Simulation summary

layered perovskite Sr2RuO4 (space group I4/mmm), -1.6% biaxial strain in the (001) plane by DFT-PBE -> net spin moment 0.03 μB/atom
Bi3Sb3SeS2Te6, 2D sheet, strained +1.6% along both in-plane axes by DFT-PBEsol (remark: doubtful) -> electron affinity χ 4.41 eV